First-principles data

Al4 Mn1 Se8 Zn1 in P-4, No. 81 by r2SCAN+rVV10 -> κ-weighted median phonon MFP (r2SCAN, BTE, 300 K) 104.2 nm, relative weight of four-phonon processes in the scattering of heat-conducting phonons at room temperature (r2SCAN Boltzmann transport) 8.1 %
Ho6 O12 Ta1 in R-3, No. 148 by HSE06 (remark: 4f levels left out) -> computed bandgap energy 1.62 eV
N3 Sc2 Zr1 in Immm, No. 71 by r2SCAN -> density ρ 5.34 g/cm³, formation energy with respect to competing phases -1 meV/atom, cohesive energy E_c 6.82 eV atom⁻¹, total density of states (TDOS) at E_F 0.19 per eV per atom
Ge3 Mn2 O8 in C2/m, No. 12 by r2SCAN+U -> computed min. direct gap 2.29 eV, computed E_gap with SO coupling 2.29 eV
NdOSe in Cmce by the Bethe-Salpeter equation (on r2SCAN's bands) -> lowest singlet exciton binding energy from the Bethe–Salpeter equation 0.195 eV, energy of the lowest singlet exciton relative to the lowest triplet 159.6 meV, energy of the first non-dark singlet exciton relative to the lowest singlet 0.000 meV
Hf3 N4 Sc1 in Pm-3m, No. 221 by r2SCAN -> polarization-dependent reflectance difference (633 nm) 0 points, ⟨ε_2^inter⟩ (λ = 800–2500 nm) 3.8, volume-normalized absorption cross-section of a small spherical particle in water, averaged over λ = 700–1350 nm 0.72 μm² per μm³, volume-normalized absorption cross-section of a small spherical particle in water, averaged over λ = 400–700 nm 65.3 μm² per μm³
Mg2 Sc1 Zn1 in I4/mmm, No. 139 by r2SCAN -> elastic shear modulus 37 GPa, Young's modulus 90 GPa
Sr2LuPt7P3 in I-4m2, (114) surface by r2SCAN -> WF 4.07 eV
Co1 O6 Y3 in Cmc2_1, No. 36 by r2SCAN+U -> magnetization M 0.40 μB/atom
AgHg2InTe4 in I-42m by r2SCAN+rVV10 (remark: without scattering by electrons) -> r2SCAN-BTE κ_l ∥ a at room temperature 0.70 W/mK, r2SCAN lattice thermal conductivity κ_L in the b direction at room temperature from the phonon Boltzmann equation 0.70 W/mK, phonon thermal conductivity along the c axis at room temperature from r2SCAN Boltzmann transport calculations 0.60 W/mK, isotopically pure average lattice thermal conductivity at room temperature (r2SCAN, BTE) 0.67 W/mK, lattice thermal conductivity along the most conductive direction at room temperature (BTE, r2SCAN) 0.70 W/mK
Mg1 O5 Si2 in Pbam, No. 55 by a fit to the RPA's screening (on r2SCAN's bands) -> screening parameter μ 1.52 Å⁻¹
zircon gadolinium vanadate by HSE06 -> Λ_50 at room temperature (phonon BTE, HSE06) 35.7 nm, Γ_4ph/Γ_total of heat-carrying modes (300 K, BTE, HSE06) 6.5 %
Bi3 Cu1 Nd5(0001) slab in P6_3/mcm, No. 193 by r2SCAN+rVV10 -> E_surf 1.02 J/m2
Mo3 N1 Zn2 in P4_132, No. 213 by r2SCAN -> bulk elastic modulus 242 GPa
SrCa2O3 in P-3m1, temperature: 300, grain: 20, mass of: Sr, mass: 40.1 by Boltzmann equation in r2SCAN, with Sr's mass set to 40.1 -> orientation-averaged phonon thermal conductivity at room temperature from the Boltzmann transport equation using r²SCAN and a modified mass for one element 14.85 W/mK, largest principal value of the r2SCAN BTE lattice thermal conductivity tensor at room temperature with the mass of one element artificially altered 16.49 W/mK, lowest directional κ_L at room temperature (r2SCAN, phonon BTE, mass of one element altered) 14.03 W/mK, lattice thermal conductivity anisotropy κ_max/κ_min at room temperature with one element's mass changed (BTE, r2SCAN) 1.18, orientationally averaged lattice thermal conductivity κ_l at room temperature with monoisotopic elements and mass substitution on one species (Peierls–Boltzmann equation, r2SCAN) 15.14 W/mK, r²SCAN BTE mode-averaged phonon linewidth normalized by frequency at room temperature with mass substitution on one element 1.84 %
Ag1 O6 Ta1 W1 in R3, No. 146 by HSE06 -> computed min. direct gap 3.01 eV
Ba5 Bi2 O2 in P4/mmm, No. 123 by r2SCAN+rVV10 -> density ρ 6.19 g/cm³, formation energy with respect to competing phases 42 meV/atom, cohesive energy E_c 4.37 eV atom⁻¹
Al2 As1 Bi1(110) slab in I-42d, No. 122 by r2SCAN+rVV10 -> E_surf 0.73 J/m2
Bi2 Zn1 Zr6 in P-62m, No. 189 by r2SCAN -> density ρ 8.36 g/cm³, formation energy with respect to competing phases -44 meV/atom, cohesive energy E_c 4.87 eV atom⁻¹, total density of states (TDOS) at E_F 0.47 per eV per atom
SbTeSe3 in P-1, (10-1) surface by r2SCAN+rVV10 -> E_surf 0.15 J/m2
Ba4Zr3O10 in I4/mmm by r2SCAN -> r2SCAN-BTE κ_l ∥ a at room temperature 3.54 W/mK, r2SCAN lattice thermal conductivity κ_L in the b direction at room temperature from the phonon Boltzmann equation 3.54 W/mK, phonon thermal conductivity along the c axis at room temperature from r2SCAN Boltzmann transport calculations 2.08 W/mK, κ-weighted median phonon MFP (r2SCAN, BTE, 300 K) 3.0 nm, isotopically pure average lattice thermal conductivity at room temperature (r2SCAN, BTE) 3.06 W/mK, relative weight of four-phonon processes in the scattering of heat-conducting phonons at room temperature (r2SCAN Boltzmann transport) 18.7 %
Al1 C4 Ti3 in Pm-3m, No. 221 by r2SCAN -> middle principal plasma frequency normalised by the highest 1, solar absorptance of a flat surface 45 %, visible light transmittance of a film 10 nm thick 30 %, quasi-static Q_LSPR (−ε_1/ε_2) at 532 nm 0.00, optical reflectivity at a wavelength of 532 nm 45 %, polarization-dependent reflectance difference (532 nm) 0 points
Cu2 Ge1 S2 Te2 Zn1 in C2, No. 5 by r2SCAN+rVV10 with independent particles and HSE06's gap, where absorption reaches 1 per μm -> optical absorption edge taken at α = 1 μm⁻¹ 1.11 eV
CdHfO3 in R-3 by HSE06 -> computed min. direct gap 4.75 eV
Mn7 N2 Pt1 in P4/mmm, No. 123 by r2SCAN -> cell volume per atom 12.6 Å^3/atom
CuAsS2 in Pnma by HSE06+D3 -> heat of formation -0.22 eV atom⁻¹
Li1 Mn1 O4 V1 in Cmcm, No. 63, gap: HSE06, wavelength: 193, period: 100, width: 30, height: 200 by Meep, on r2SCAN+U with the gap of HSE06 -> wire-grid polarisation extinction ratio for 193 nm light 41.3 dB, WGP transmittance at 193 nm 21 %
Cu2 O3 Ra1 in Cmmm, No. 65 by r2SCAN+U -> largest atomic magnetic moment 0.57 μB, saturation magnetic polarisation J_s 0.00 T, energy gain of the FM state over the most stable alternative spin configuration -162 meV per magnetic atom
Sc4TiN4 in I4/m by r2SCAN+DMFT at 600 K with no U on the anions -> DMFT optical conductivity integrated up to 0.5 eV, normalized to the band-structure value 99 %, T_vis of a 10 nm film from DMFT 57.5 %, solar absorptivity of the planar metal surface from dynamical mean-field theory 55 %, DMFT-calculated linear absorption coefficient for 633 nm light 33.3 per μm, DMFT-calculated reflectivity R at λ = 633 nm 32 %, energy gap of the paramagnetic phase in the DMFT optical-response calculation 0.0 eV
aluminum oxyfluoride in Pnma, No. 62 by r2SCAN+rVV10 -> density ρ 3.37 g/cm³, formation energy with respect to competing phases 44 meV/atom, cohesive energy E_c 6.06 eV atom⁻¹
Mg2VO3 in P-3m1 by r2SCAN+U with the gap of HSE06, with independent particles -> extinction coefficient κ of the film at a wavelength of 248 nm 0.37, film RI at 248 nm 2.24
rock-salt potassium chloride by G0W0@r2SCAN, before the exciton -> computed fundamental gap from G0W0 without electron–hole interaction 8.60 eV